With r²SCAN+rVV10 shifted to the HSE06 gap, we obtain for BiCl6CsCu (C2) a refractive index at 589 nm (at 36° from c) of 1.78, a refractive index at 589 nm (along b) of 1.89 and a refractive index at 589 nm (at 42° from a) of 1.90.